{"formula": "CrWCN (11-20)", "sg": "#156", "case": "5.6 Å thick", "xc": "SCAN+rVV10", "work function φ [eV]": 4.81}
{"formula": "lacunar spinel V4GeSe8", "xc": "BLYP", "computed energy gap [eV]": 0.00}
{"formula": "Ti2VSi2Ge (010)", "sg": "#65", "case": "12.8 Å thick", "xc": "r2SCAN", "work function φ [eV]": 3.81}
{"formula": "NbIr", "sg": "P4/mmm", "xc": "PBEsol", "density of states within about 0.4 eV of the Fermi energy [states/eV per atom]": 0.828}
{"formula": "SrSeO4 (strontium selenate)", "sg": "#63", "case": "(001) slab, 11.3 Å thick", "xc": "r2SCAN", "electron affinity χ [eV]": 2.96}
{"formula": "rock-salt InP", "sg": "Fm-3m", "case": "Hf substituting for In, 12.5% Hf", "xc": "r2SCAN+rVV10", "density of states within about 0.4 eV of the Fermi energy [states/eV per atom]": 0.330}
{"formula": "strontium calcium germanide (SrCaGe)", "sg": "#157", "case": "Ba dopant on a Sr site, 1/9 substitution", "xc": "HISS", "computed largest energy gap near the Fermi level [eV]": 0.348, "computed HOMO-LUMO energy gap ΔEHL [eV]": 0.348}
{"formula": "TaGe2", "sg": "P3212", "case": "Si substituting for Ge, 1 in 18", "xc": "PET-OMat-S (machine-learned potential)", "substitution energy E_sub [eV]": -0.24}
{"formula": "Ca-Au-Zn compound CaAu3Zn3", "sg": "#176", "case": "(0001) slab, 6.3 Å thick", "xc": "HSE06", "remark": "doubtful: it includes the strain energy of another functional's geometry", "specific surface energy [J m-2]": 0.85}
{"formula": "indium aluminum arsenide (InAl5As6)", "sg": "#5", "case": "neutral missing In atom, 48-atom host supercell, chemical potentials taken from the elemental phases", "xc": "LDA", "remark": "doubtful: it includes the strain energy of another functional's geometry", "ΔEf [eV]": 4.06}
{"formula": "Hg4SSe2Te", "sg": "#121", "case": "neutral H interstitial defect, 32-atom host supercell, chemical potentials taken from the elemental phases", "xc": "r2SCAN", "ΔEf [eV]": 0.72}
{"formula": "Pb4SSe3 (010)", "sg": "#12", "case": "8.6 Å thick", "xc": "r2SCAN", "computed min. direct gap [eV]": 1.553}